[r2SCAN+rVV10] Pb₃SnO₆ (R3̄, rhombohedral), As at the Sn position, 1 of 4 replaced (remark: doubtful): ΔE_sub = 1.82 eV
[rev-vdW-DF2] La₂RhSi₃ (P6/mmm, hexagonal), neutral La antisite on the Rh site, 24-atom supercell, elemental reference states (remark: doubtful: it includes the strain energy of another functional's geometry): formation energy E_f = 3.64 eV
[r2SCAN] Sc₄Pd₂AgIn (R3̄m, rhombohedral), (101̄0) slab, 4.1 Å thin film: γ_surf = 1.34 J/m2
[r2SCAN] ZrCu₂Sn (P6₃/mmc, hexagonal), neutral missing Sn atom, 32-atom supercell: average outward relaxation of the first-neighbor shell around the defect = -0.260 angstrom, maximum displacement of a host atom from its unrelaxed position = 0.268 angstrom
[r2SCAN+SOC] Sr₂Au (Pnnm, orthorhombic), (001) slab, 4.5 Å thin film: γ_surf = 0.57 J/m2
[PBEsol] Pd3AuBi2Sb6 (R-3), neutral Bi-on-Au antisite, 48-atom cell, from the pure elements: formation energy E_f = 0.95 eV
[MACE-MPA-0 (machine-learned potential)] Nb₃TaVN₅ (Cm, monoclinic): GH = 148.8 GPa, E_VRH = 392.5 GPa, max. Γ phonon freq. (computed cell) = 557.9 1/cm, ΔH_mix relative to Nb₃V₂N₅ (Cm) and Nb₃Ta₂N₅ (Cm) = 7.954 meV/atom, Poisson's ratio (Hill) = 0.319, isotropic aggregate VP = 7.832 km s⁻¹
[r2SCAN+D3(BJ)-ATM] MgScPtAu (F4̄3m, cubic), Cd at the Au position, 1 of 16 replaced: D(E) averaged from about 0.4 eV below to about 0.4 eV above EF = 0.464 states/eV per atom